the reaction Rh(CH2CHCHCH2)(Cp)* → Rh(CH2CHCHCH2)* + (Cp)* on Rh(211) precovered with 7.9 O per nm², 1.78 nm² cell / harmonic transition-state theory on r²SCAN+rVV10//rev-vdW-DF2 (remark: the same calculation in rev-vdW-DF2 missed its lab check on clean surfaces' barriers; the layer rearranges into a higher form than its reference, and a lower one may exist; the saddle is mainly another motion than the bond's breaking; the slab's lower magnetic state isn't used; may be too fast, as any rise to the separated fragments isn't counted) / log10 of the forward rate constant in s⁻¹ (200 °C): 7.7 / log10 of the forward rate constant in s⁻¹ (300 °C): 8.7 / log10 of the forward rate constant in s⁻¹ (400 °C): 9.3 / log10 of the reaction probability per collision from the gas (300 °C, if the layer doesn't block it): 0.0
reaction AlH(EtCp)* → Al(EtCp)* + H* on Al-terminated Ni2Al3(10-11) / harmonic transition-state theory on r²SCAN+rVV10//rev-vdW-DF2 (remark: the same calculation in rev-vdW-DF2 missed its lab check on barriers) / log10 of the forward rate constant in s⁻¹ (200 °C): 11.2 / log10 of the forward rate constant in s⁻¹ (300 °C): 11.5 / log10 of the forward rate constant in s⁻¹ (400 °C): 11.7 / log10 of the backward rate constant in s⁻¹ (300 °C, per site at unit coverages): 8.9
the reaction Cu(hfac)(cod)* → Cu(cyclo[CCH2CH2CHCHCH2CH2CH])(hfac)* + H* on Al-terminated θ-CuAl2(001) precovered with 1.6 hfac per nm², 1.83 nm² cell, cod: 1,5-cyclooctadiene, hfac: hexafluoroacetylacetonate / harmonic transition-state theory on RPBE//rev-vdW-DF2 (remark: the surface itself rearranges; the layer rearranges into a higher form than its reference, and a lower one may exist; an adsorbed state may be short-lived; it may split as it lands; the barrier may be far too high, as the path may not begin at the reactant's lowest pose; may be too fast, as any rise to the separated fragments isn't counted; the reactant is unbound in this method, so this means little) / log10 of the forward rate constant in s⁻¹ (200 °C): -9.7 / log10 of the forward rate constant in s⁻¹ (300 °C): -5.8 / log10 of the forward rate constant in s⁻¹ (400 °C): -3.1
loss of one H atom from adsorbed CH3OH to the Mo(110) surface, leaving CH2OH* and H*, at an oxygen precoverage of 10.7 atoms per nm², slab area 1.12 × 10⁻¹⁴ cm² per cell / harmonic transition-state theory on rev-vdW-DF2 (remark: this method missed its lab check on clean surfaces' barriers; the layer has a lower arrangement that the search missed) / log10 of the forward rate constant in s⁻¹ (200 °C): 1.2 / log10 of the forward rate constant in s⁻¹ (300 °C): 3.1 / log10 of the forward rate constant in s⁻¹ (400 °C): 4.4
cleavage of Si3H8* into SiH3SiH2SiH2* + H* on a tetragonal WSi2(112) slab terminated by Si and pre-covered by 4.0 N(CH3)2 per nm², slab area 1.24 × 10⁻¹⁴ cm² per cell / harmonic transition-state theory on RPBE//rev-vdW-DF2 (remark: the reactant is unbound in this method, so this means little) / log10 of the forward rate constant in s⁻¹ (200 °C): -2.9 / log10 of the forward rate constant in s⁻¹ (300 °C): -0.4 / log10 of the forward rate constant in s⁻¹ (400 °C): 1.4
the reaction CHC(O)CC(O)O* → CHC(O)CCO* + O* on Ir(100) / harmonic transition-state theory on optB88-vdW//rev-vdW-DF2 (remark: the same calculation in rev-vdW-DF2 missed its lab check on barriers) / log10 of the forward rate constant in s⁻¹ (200 °C): 7.0 / log10 of the forward rate constant in s⁻¹ (300 °C): 8.1 / log10 of the forward rate constant in s⁻¹ (400 °C): 8.8 / log10 of the backward rate constant in s⁻¹ (300 °C, per site at unit coverages): 10.3
CH3CH2OH* → CH3CH2O* + H* on Ru(0001) with 3.1 Me-amd per nm², 1.59 nm² cell, Me-amd: N,N'-dimethylacetamidinate / harmonic transition-state theory on RPBE//rev-vdW-DF2 (remark: the reactant is unbound in this method, so this means little) / log10 of the forward rate constant in s⁻¹ (200 °C): 1.6 / log10 of the forward rate constant in s⁻¹ (300 °C): 3.4 / log10 of the forward rate constant in s⁻¹ (400 °C): 4.7
the reaction Al(MeCp)* → Al* + (MeCp)* on Al-terminated D023-ZrAl3(110) / harmonic transition-state theory on RPBE//rev-vdW-DF2 (remark: DFT didn't follow the whole path) / log10 of the forward rate constant in s⁻¹ (200 °C): 4.7 / log10 of the forward rate constant in s⁻¹ (300 °C): 6.1 / log10 of the forward rate constant in s⁻¹ (400 °C): 7.0 / log10 of the backward rate constant in s⁻¹ (300 °C, per site at unit coverages): 6.3 / log10 of the reaction probability per collision from the gas (300 °C): -1.4
the reaction NiCp(NO)* → Ni(Cp)* + NO* on Ni-terminated δ-Ni2Si(100) (axes b < a < c) precovered with 4.8 I per nm², 1.05 nm² cell / harmonic transition-state theory on rev-vdW-DF2 (remark: this method missed its lab check on clean surfaces' barriers; no saddle was found on the path; may be too fast, as any rise to the separated fragments isn't counted) / log10 of the forward rate constant in s⁻¹ (200 °C): 10.8 / log10 of the forward rate constant in s⁻¹ (300 °C): 11.4 / log10 of the forward rate constant in s⁻¹ (400 °C): 11.8 / log10 of the reaction probability per collision from the gas (300 °C, if the layer doesn't block it): 0.0
reaction Si2H6* → SiH3SiH2* + H* on Si-terminated CoSi2(111) precovered with 2.7 Me-amd per nm², 1.49 nm² cell, Me-amd: N,N'-dimethylacetamidinate / harmonic transition-state theory on rev-vdW-DF2 (remark: this method missed its lab check on clean surfaces' barriers; the layer has a lower arrangement that the search missed) / log10 of the forward rate constant in s⁻¹ (200 °C): 3.6 / log10 of the forward rate constant in s⁻¹ (300 °C): 5.0 / log10 of the forward rate constant in s⁻¹ (400 °C): 6.0 / log10 of the reaction probability per collision from the gas (300 °C, if the layer doesn't block it): -4.7
dissociation of adsorbed CH2CCHC into adsorbed CHCCHC and H on the Al/Ru-terminated RuAl(110) surface / harmonic transition-state theory on optB88-vdW//rev-vdW-DF2 (remark: the same calculation in rev-vdW-DF2 missed its lab check on barriers) / log10 of the forward rate constant in s⁻¹ (200 °C): 9.4 / log10 of the forward rate constant in s⁻¹ (300 °C): 10.0 / log10 of the forward rate constant in s⁻¹ (400 °C): 10.4 / log10 of the backward rate constant in s⁻¹ (300 °C, per site at unit coverages): 6.8
reaction Cu(CF2C(O)CHC(CF3)O)(cod)* → Cu(cod)* + CF2C(O)CHC(CF3)O* on Al/Cu-terminated η2-CuAl(001) (axes b < c < a), cod: 1,5-cyclooctadiene / harmonic transition-state theory on r²SCAN+rVV10//rev-vdW-DF2 (remark: the same calculation in rev-vdW-DF2 missed its lab check on barriers) / log10 of the forward rate constant in s⁻¹ (200 °C): 10.2 / log10 of the forward rate constant in s⁻¹ (300 °C): 10.9 / log10 of the forward rate constant in s⁻¹ (400 °C): 11.5 / log10 of the backward rate constant in s⁻¹ (300 °C, per site at unit coverages): 3.2
the reaction Si3H8* → SiH3SiH2SiH2* + H* on Ni/Si-terminated NiSi(111) precovered with 2.6 PF3 per nm², 1.16 nm² cell / harmonic transition-state theory on rev-vdW-DF2 (remark: this method missed its lab check on clean surfaces' barriers; an adsorbed state may be short-lived) / log10 of the forward rate constant in s⁻¹ (200 °C): 10.9 / log10 of the forward rate constant in s⁻¹ (300 °C): 11.2 / log10 of the forward rate constant in s⁻¹ (400 °C): 11.4
Al(acac)(CH3)(ads) → Al(CH3)(ads) + acac(ads) on NiAl(100) with Al termination, acac: acetylacetonate / harmonic transition-state theory on optB88-vdW//rev-vdW-DF2 (remark: the same calculation in rev-vdW-DF2 missed its lab check on barriers) / log10 of the forward rate constant in s⁻¹ (200 °C): 2.5 / log10 of the forward rate constant in s⁻¹ (300 °C): 4.5 / log10 of the forward rate constant in s⁻¹ (400 °C): 5.9 / log10 of the backward rate constant in s⁻¹ (300 °C, per site at unit coverages): 4.8
the reaction Mo(N(CH3)2)4* → Mo(CH3NCH2)(N(CH3)2)3* + H* on Si-terminated tetragonal MoSi2(112) precovered with 3.6 N(CH3)2 per nm², 1.65 nm² cell / harmonic transition-state theory on optB88-vdW//rev-vdW-DF2 (remark: the same calculation in rev-vdW-DF2 missed its lab check on clean surfaces' barriers; may be too fast, as any rise to the separated fragments isn't counted) / log10 of the forward rate constant in s⁻¹ (200 °C): 3.2 / log10 of the forward rate constant in s⁻¹ (300 °C): 4.9 / log10 of the forward rate constant in s⁻¹ (400 °C): 6.0 / log10 of the reaction probability per collision from the gas (300 °C, if the layer doesn't block it): -5.6
dissociation of adsorbed Co(CO)3(NO) into adsorbed Co(CO)2(NO) and CO on the Co/Si-terminated CoSi(100) surface already bearing 3.4 CO per nm², slab area 1.17 × 10⁻¹⁴ cm² per cell / harmonic transition-state theory on rev-vdW-DF2 (remark: this method missed its lab check on clean surfaces' barriers; an adsorbed state may be short-lived; it may split as it lands; no saddle, as the path falls straight to the products; may be too fast, as any rise to the separated fragments isn't counted; further bonds break past the saddle) / log10 of the forward rate constant in s⁻¹ (200 °C): 11.9 / log10 of the forward rate constant in s⁻¹ (300 °C): 12.0 / log10 of the forward rate constant in s⁻¹ (400 °C): 12.1